Calculated properties

compound & symmetry & method & computed electronic band gap [eV] \\
\hline
YTaBr5Cl3 & #1 & r²SCAN+rVV10 & 1.60 \\